Simulation summary

Task: estimate the rev-vdW-DF2 result for an ordered monolayer of the phosphonic acid C11H26NO3P (R-PO(OH)2 → RPO3H* + ½ H2, R = 11-aminoundecyl) on bare (100)-oriented copper surface (packing density 3.94 molecules/nm², 1 per supercell) (remark: this kind of calculation missed its lab check; such tilts were far too large).
Answer: tilt angle of the tails relative to the surface normal 48 °

Task: estimate the PBE0-D3(BJ)//ωB97X-D3(BJ) result for the gas-phase reaction between RhH(PF3)4 and atomic H yielding Rh(PF3)4 and H2 by abstraction (remark: the same calculation in ωB97M-V missed its lab check on transition metals' reaction enthalpies).
Answer: enthalpy of reaction at 298 K -106.4 kJ/mol

Q: What does DFT-r2SCAN give for a Zn atom (neighbours O at 1.92, 1.95 and 2.03 Å; nearest metal Ga at 2.56 Å; 2.07 Å from the defect) at an O vacancy with one H 3.7 Å away (charge 0; as H on metal; the missing O was bonded to 3 Ga; the metals nearest to the vacant site are Ga at 1.5 Å, Zn at 2.1 Å, Ga at 2.6 Å, Ga at 3.1 Å and In at 4.0 Å) in amorphous 1:4:1 indium-gallium-zinc oxide (remark: not checked against measurements; a learned potential made the glass; the isotropic part lacks core polarization; this form is never the stable one in HSE06)?
A: The ⁶⁷Zn isotropic hyperfine parameter A_iso is 253 MHz, the ⁶⁷Zn hyperfine principal value (smallest in magnitude) is 237 MHz, the principal ⁶⁷Zn HFCC (middle in magnitude) is 243 MHz and the ⁶⁷Zn hyperfine coupling A_zz (largest-magnitude principal value) is 280 MHz.

Task: estimate the B3LYP-D4/C-PCM result for the first intermediate in the aqueous cleavage of the Si-F bond of Si(SiH3)3-F (a cluster model of silicon after a halogen's etch) by water (2 further explicit waters, in pure water, associative path; at this point: adduct).
Answer: Si-F bond distance (bond to the leaving group) 1.762 angstrom, interatomic distance between Si and O in the new bond 1.805 angstrom and angle between the newly formed bond and the leaving-group bond 82 °

Task: estimate the r2SCAN+rVV10 result for the reaction Al(NMe3)2* + 3 F* → Al vacancy + AlF3(NMe3)2(g) at a top Al atom (originally bonded to 6 F) on α-AlF3(01-12) at the hexacoordinated surface site (1.92 nm² surface cell) (remark: not checked against measurements; a state may be metastable).
Answer: energy to desorb the etch product 3.92 eV

Task: estimate the LAK on r2SCAN geometries result for an O atom (bonded to 2 In, 1 Ga and 1 Zn at 1.89 to 2.39 Å) in amorphous In-Ga-Zn oxide (In:Ga:Zn = 3:1:1) (defect-free, quenched sample 5) (remark: such values missed their lab check; a learned potential made the glass).
Answer: C_Q(¹⁷O) 4.17 MHz

Task: estimate the PBE0-D3(BJ)/SMD//B3LYP-D4 result for the aqueous Si(CH3)(NH2)2-NHSiH3 + H2F3⁻ reaction (Si–N cleavage, SiCN cluster model) (plus 3 explicit H2O, etchant conc. 1 M, proceeding associatively) (remark: this method missed its lab check; probably overstates the barrier, as another protonated group would leave first; ωB97M-V's Si-N barriers are far below those from measured etch rates).
Answer: overall free-energy barrier ΔG‡ (25 °C, largest climb from the reactants or any earlier minimum) 44.8 kJ/mol and log10 of the per-bond transition state theory rate in s⁻¹ at 25 °C in 1 M etchant 4.9

Q: What does RPBE give for a single In adatom on Ag(111) (remark: the same calculation in r2SCAN+rVV10 missed its lab check on metal adatoms)?
A: The E_ads (vs. isolated atom, negative = bound) is -1.706 eV.

Q: What does RPBE give for zinc monoxide (ZnO) in P63mc (B4 structure, uniaxial strain ε_zz with z ⊥ (11-20), ε_xx = ε_yy = 0)?
A: The true tensile stress at 1.2% strain is 2.04 GPa, the true tensile stress at 3% strain is 5.03 GPa, the true tensile stress at 6% strain is 9.58 GPa, the true tensile stress at 9% strain is 13.5 GPa, the true tensile stress at 12% strain is 16.5 GPa and the true tensile stress at 15% strain is 18.6 GPa.

Q: What does r2SCAN ΔSCF on r2SCAN+rVV10 geometries give for an N atom (bonded to 2 C and Hf, and to Ta of the surface; N-C 1.47 Å, N-Hf 2.29 Å, N-surface Ta 2.30 Å; one of 2 alike) of intact adsorbed Hf(NMe2)4 on clean, distorted cubic TaN(100) surface (at a coverage of 0.65/nm²) (remark: its lab check passed, but had no case like this; the thin slab distorts; the surface is metastable, as it has a lower form; the slab is probably too thin, so it may be 0.4 eV off)?
A: The N 1s CLS in the initial-state approximation, relative to the substrate peak is -0.48 eV.

Q: What does HSE06-D3(BJ)//r2SCAN+rVV10 with a CCSD(T) cluster correction give for the reaction O-SiHCl2* + NH3 → O-SiCl2(NH2)* + H2 (co-reactant's ligand exchange; following O-H* + SiHCl3 → O-SiHCl2* + HCl; the grafted Si is bonded to one O of the surface) on (101)-oriented alpha-cristobalite SiO2 with a silanol number of 4.9 OH/nm2 (all single silanols) (1.63 nm² supercell) (remark: not checked against measurements)?
A: The adsorption energy prior to reaction (negative values indicate binding) is -0.63 eV, the reaction energy with reactants and products at infinite separation is -0.70 eV, the reaction energy ΔE from non-interacting reactants to adsorbed products, desorption not included is -0.80 eV and the energy cost of releasing the product molecule from the surface into the gas phase is 0.10 eV.

Q: What does LDA on r2SCAN+rVV10 geometries give for a slab model of the orthorhombic Pca21 ZrO2 (101) surface (free-standing, 8 cation layers) (polar axis along c, 1 NH3 adsorbed on each surface per 37 Å² cell) (remark: not checked against measurements; includes the effect of the field from its faces' net charge; the bare film is only metastable; it may have no barrier to the lower form; only metastable)?
A: The total-energy change on adsorption per NH3 added to the pristine slab (negative if stabilizing) is -1.690 eV.